{"formula": "gas-phase reaction e + MoBr(CO) → Mo(CO) + Br⁺ + 2e", "xc": "CCSD(T)//ωB97X-D3(BJ)", "remark": "not checked against measurements", "reaction threshold energy from thermochemistry at 0 K [eV]": 15.91}
{"formula": "ZrF2Cl + Cl⁻ channel of DEA to gaseous ZrF2Cl2", "xc": "r2SCAN-D4//ωB97X-D3(BJ)", "remark": "not checked against measurements", "reaction threshold energy from thermochemistry at 0 K [eV]": 1.48}
{"formula": "dissociative electron capture by gaseous HfF2Cl to give HfF2⁻ and atomic chlorine", "xc": "B2GP-PLYP-D3(BJ)//ωB97X-D3(BJ)", "remark": "not checked against measurements", "reaction threshold energy from thermochemistry at 0 K [eV]": 4.27}
{"formula": "the gas-phase dissociative ionization e⁻ + HfCl(OH)2 → Hf(OH)2⁺ + Cl + 2 e⁻", "xc": "CCSD(T)//ωB97X-D3(BJ)", "remark": "not checked against measurements", "reaction threshold energy from thermochemistry at 0 K [eV]": 11.71}
{"formula": "gas-phase reaction e + InHBr2 → InHBr + Br⁺ + 2e", "xc": "r2SCAN-D4//ωB97X-D3(BJ)", "remark": "not checked against measurements", "reaction threshold energy from thermochemistry at 0 K [eV]": 15.18}
{"formula": "gas-phase ion-pair formation e⁻ + Y(MeCp) → Y⁺ + MeCp⁻ + e⁻", "xc": "CCSD(T)//ωB97X-D3(BJ)", "remark": "not checked against measurements; a ground state's spin is unsure", "reaction threshold energy from thermochemistry at 0 K [eV]": 8.66}
{"formula": "gas-phase dissociative ionization e⁻ + GeMe2 → GeMe⁺ + CH3 + 2 e⁻", "xc": "r2SCAN-D4//ωB97X-D3(BJ)", "remark": "not checked against measurements; a structure keeps a stray imaginary mode", "reaction threshold energy from thermochemistry at 0 K [eV]": 9.65}
{"formula": "the gas-phase dissociative ionization e⁻ + FeCl3 → FeCl2⁺ + Cl + 2 e⁻", "xc": "r2SCAN-D4//ωB97X-D3(BJ)", "remark": "not checked against measurements", "reaction threshold energy from thermochemistry at 0 K [eV]": 12.54}
{"formula": "dissociative electron capture by gaseous MoF5(NH2) to give MoF4(NH2)⁻ and atomic fluorine", "xc": "CCSD(T)//ωB97X-D3(BJ)", "remark": "not checked against measurements; some of this molecule's thresholds have a large triples correction", "reaction threshold energy from thermochemistry at 0 K [eV]": 0.67}
{"formula": "Br-atom loss on electron ionization of gaseous TaClBr (products: TaCl⁺ + Br + 2 e⁻)", "xc": "PBE0-D3(BJ)//ωB97X-D3(BJ)", "remark": "not checked against measurements; a ground state's spin is unsure", "reaction threshold energy from thermochemistry at 0 K [eV]": 11.89}
{"formula": "electron-impact fragmentation of Co(CO)2(NO)(N2) gas into the anion Co(CO)2(NO)⁻ and the cation N2⁺", "xc": "ωB97M-V//ωB97X-D3(BJ)", "remark": "not checked against measurements; spin-contaminated", "reaction threshold energy from thermochemistry at 0 K [eV]": 14.85}
{"formula": "gas-phase DEA channel Ir(SiH3)(CO) + e⁻ → Ir(CO) + SiH3⁻", "xc": "CCSD(T)//ωB97X-D3(BJ)", "remark": "not checked against measurements; includes a large, rough spin-orbit shift", "reaction threshold energy from thermochemistry at 0 K [eV]": 1.54}
{"formula": "the gas-phase ion-pair formation e⁻ + Hf(CF3)(OMe)3 → Hf(OMe)3⁺ + CF3⁻ + e⁻", "xc": "r2SCAN-D4//ωB97X-D3(BJ)", "remark": "not checked against measurements", "reaction threshold energy from thermochemistry at 0 K [eV]": 7.77}
{"formula": "the gas-phase dissociative electron attachment e⁻ + GeCl2(NMe2) → GeCl(NMe2)⁻ + Cl", "xc": "ωB97M-V//ωB97X-D3(BJ)", "remark": "not checked against measurements", "reaction threshold energy from thermochemistry at 0 K [eV]": 1.40}
{"formula": "electron ionization of gaseous SH with loss of a neutral hydrogen atom to leave S⁺ + 2e⁻", "xc": "B2GP-PLYP-D3(BJ)//ωB97X-D3(BJ)", "remark": "not checked against measurements", "reaction threshold energy from thermochemistry at 0 K [eV]": 13.79}
{"formula": "dissociative electron capture by gaseous TaFCl2 to give TaFCl⁻ and atomic chlorine", "xc": "PBE0-D3(BJ)//ωB97X-D3(BJ)", "remark": "not checked against measurements; a ground state's spin is unsure", "reaction threshold energy from thermochemistry at 0 K [eV]": 3.52}
{"formula": "gas-phase ion-pair formation e⁻ + PhNO2 → C6H4NO2⁺ (SMILES O=[N+]([O-])c1[c]cccc1) (rearranged) + H⁻ + e⁻", "case": "parent molecule: nitrobenzene", "xc": "r2SCAN-D4//ωB97X-D3(BJ)", "remark": "not checked against measurements", "reaction threshold energy from thermochemistry at 0 K [eV]": 11.60}
{"formula": "gas-phase ion-pair formation e⁻ + SiMe2(NEtMe) → SiMe2⁻ + NEtMe⁺ (rearranged) + e⁻", "xc": "CCSD(T)//ωB97X-D3(BJ)", "remark": "not checked against measurements", "reaction threshold energy from thermochemistry at 0 K [eV]": 7.66}
{"formula": "the gas-phase dissociative ionization e⁻ + GaH(NMe2) → GaH + NMe2⁺ + 2 e⁻", "xc": "r2SCAN-D4//ωB97X-D3(BJ)", "remark": "not checked against measurements; a ground state's spin is unsure; the ion is taken intact, though it has a lower isomer", "reaction threshold energy from thermochemistry at 0 K [eV]": 10.31}
{"formula": "gas-phase ion-pair formation e⁻ + ZrCl(NMe2)2 → Zr(NMe2)2⁺ + Cl⁻ + e⁻", "xc": "B2GP-PLYP-D3(BJ)//ωB97X-D3(BJ)", "remark": "not checked against measurements", "reaction threshold energy from thermochemistry at 0 K [eV]": 7.37}
{"formula": "CuCl⁻ formation through loss of neutral C2H4 in DEA to gaseous CuCl(C2H4)", "xc": "ωB97M-V//ωB97X-D3(BJ)", "remark": "not checked against measurements", "reaction threshold energy from thermochemistry at 0 K [eV]": 0.29}
{"formula": "gas-phase dissociative electron attachment e⁻ + SiH3(iBu) → SiH3 + iBu⁻", "xc": "CCSD(T)//ωB97X-D3(BJ)", "remark": "not checked against measurements", "reaction threshold energy from thermochemistry at 0 K [eV]": 3.51}
{"formula": "gas-phase ion-pair dissociation e⁻ + FeI(CO)2 → Fe(CO)2⁺ + I⁻ + e⁻", "xc": "r2SCAN-D4//ωB97X-D3(BJ)", "remark": "not checked against measurements", "reaction threshold energy from thermochemistry at 0 K [eV]": 6.82}
{"formula": "TiCl(NH2) + Cl⁻ channel of DEA to gaseous TiCl2(NH2)", "xc": "ωB97M-V//ωB97X-D3(BJ)", "remark": "not checked against measurements", "reaction threshold energy from thermochemistry at 0 K [eV]": 1.19}